First-principles data

[phonons alone in r²SCAN, at 300 K] tin antimonide (Sn₄Sb) (space group No. 166): mean free path of conduction electrons at room temperature with the r2SCAN meta-GGA = 6.9 nm
[phonons alone in r²SCAN, at 300 K] hafnium tin boride (Hf₂SnB₂) (space group No. 166): mean free path of conduction electrons at room temperature with the r2SCAN meta-GGA = 10.4 nm
[phonons alone in r²SCAN, at 300 K] TiVTc2 (space group Fm-3m): mean free path of conduction electrons at room temperature with the r2SCAN meta-GGA = 8.8 nm
[phonons alone in r²SCAN, at 300 K] ScZr₄B₄C₃ (space group No. 156): mean free path of conduction electrons at room temperature with the r2SCAN meta-GGA = 5.7 nm
[phonons alone in r²SCAN, at 300 K] rhodium arsenide (Rh₂As) (space group No. 225): mean free path of conduction electrons at room temperature with the r2SCAN meta-GGA = 23.1 nm
[phonons alone in r²SCAN, at 300 K] HfPd2Ag3 (space group P4/mmm): mean free path of conduction electrons at room temperature with the r2SCAN meta-GGA = 15.8 nm
[phonons alone in r²SCAN, at 300 K] Ti-Ta-Bi compound TiTaBi₂ (space group No. 99): mean free path of conduction electrons at room temperature with the r2SCAN meta-GGA = 16.4 nm
[phonons alone in r²SCAN, at 300 K] AlB2-type HfB₂ (space group No. 191): mean free path of conduction electrons at room temperature with the r2SCAN meta-GGA = 45.6 nm
[phonons alone in r²SCAN, at 300 K] Ti₈C₄Bi (space group No. 12): mean free path of conduction electrons at room temperature with the r2SCAN meta-GGA = 4.6 nm
[phonons alone in r²SCAN, at 300 K] Ti-Rh-Ga compound Ti₂Rh₅Ga (space group No. 55): mean free path of conduction electrons at room temperature with the r2SCAN meta-GGA = 4.8 nm
[phonons alone in r²SCAN, at 300 K] HfSiAs (space group No. 129): mean free path of conduction electrons at room temperature with the r2SCAN meta-GGA = 9.2 nm
[phonons alone in r²SCAN, at 300 K] Sc-Hf-Ta-Ru compound Sc₂HfTaRu₄ (space group No. 123): mean free path of conduction electrons at room temperature with the r2SCAN meta-GGA = 39.1 nm